At the PBEsol level, aluminum scandium indium nitride (AlScIn2N4) (R-3m) shows a formation energy of -0.69 eV/atom. At the PBEsol level, Rh2GeSb (Pmc21) shows a formation energy of -0.55 eV/atom. At the AM05 level, WRh3 intermetallic (P63/mmc) shows a formation energy of -0.30 eV/atom. At the r2SCAN+rVV10 level, Cd2Mg2SeTe3 (P3m1) shows a formation energy of -0.84 eV/atom. According to rev-vdW-DF2, MoPt2Au2 intermetallic (P-3m1) has a formation energy of -0.09 eV/atom. According to PBEsol, Ga2Al3P3As2 (R3m) has a formation energy of -0.45 eV/atom. At the PBEsol level, YCoIn2 intermetallic (Cmcm) shows a formation energy of -0.35 eV/atom. According to AM05, indium gallium aluminum phosphide (InGaAl3P5) (R3m) (remark: doubtful: it includes the strain energy of another functional's geometry) has a formation energy of -0.42 eV/atom. According to RPA@r2SCAN, MgNbIrNi intermetallic (F-43m) has a formation energy of -0.35 eV/atom. According to r2SCAN+D3(BJ), beryllium magnesium oxide (BeMg3O4) (I-42m) has a formation energy of -2.83 eV/atom. According to PET-OMat-S (machine-learned potential), Mg2ZnAl intermetallic (P63/mmc) has a formation energy of 0.03 eV/atom. At the vdW-DF-C09 level, LaIrGe3 (I4mm) shows a formation energy of -0.72 eV/atom. At the SevenNet-l3i5 (machine-learned potential) level, Mg3Sc4Ir (P4/mmm) shows a formation energy of -0.33 eV/atom. At the HSE06 level, Ca2Cu4Te3Se (Cm) shows a formation energy of -0.87 eV/atom. At the TPSS level, CrGaNbVO8 (Cm) (remark: doubtful: it includes the strain energy of another functional's geometry) shows a formation energy of -2.10 eV/atom. At the r²SCAN level, WCu3 intermetallic (Pmm2) shows a formation energy of 0.36 eV/atom. At the LDA level, Hg2Al intermetallic (P21/m) shows a formation energy of 0.03 eV/atom. At the r²SCAN level, silver copper gold antimonide (Ag4Cu3AuSb4) (I-42m) shows a formation energy of 0.06 eV/atom. According to MACE-MPA-0+D3(BJ) (machine-learned potential), CaBiBO4 (C2/m) has a formation energy of -2.42 eV/atom. At the r²SCAN level, NbRuZn intermetallic (P63/mmc) shows a formation energy of 0.11 eV/atom. According to PET-OMat-S (machine-learned potential), In5N4P (R3m) has a formation energy of 0.08 eV/atom. At the PET-OMat-S (machine-learned potential) level, zirconium titanium nitride (ZrTiN2) (P-3m1) shows a formation energy of -1.66 eV/atom. At the HSE06 level, Y4As3Sb (Cmmm) (remark: doubtful: it includes the strain energy of another functional's geometry) shows a formation energy of -1.69 eV/atom. At the PET-OMat-S (machine-learned potential) level, Sc2Cu3Ga intermetallic (R-3m) shows a formation energy of -0.35 eV/atom. According to HSE06, AgRuGa intermetallic (Pmmm) has a formation energy of 0.08 eV/atom. At the r²SCAN level, Cs2ZnSiTe4 (I-42m) shows a formation energy of -0.76 eV/atom. At the BEEF-vdW level, AuAg intermetallic (R-3m) shows a formation energy of -0.04 eV/atom. Measurements on Ag0.5Au0.5 (alloy, Fm-3m) find a formation enthalpy of -0.95 kcal/mol, or -0.0412 eV/atom (solid solution). At the LDA level, MgCd4ZnSe6 (P3m1) (remark: doubtful: it includes the strain energy of another functional's geometry) shows a formation energy of -0.65 eV/atom. At the HSE06 level, InAl3AsSb3 (Cm) shows a formation energy of -0.31 eV/atom. According to LDA, ScV3O6 (R3) (remark: doubtful: it includes the strain energy of another functional's geometry) has a formation energy of -2.87 eV/atom. According to MACE-MPA-0 (machine-learned potential), niobium ruthenium silicide (NbRuSi) (P4/nmm) has a formation energy of -0.55 eV/atom. At the r2SCAN+D3(BJ) level, potassium rubidium bismuth fluoride (KRb2BiF6) (R3) (remark: doubtful: it includes the strain energy of another functional's geometry) shows a formation energy of -2.84 eV/atom.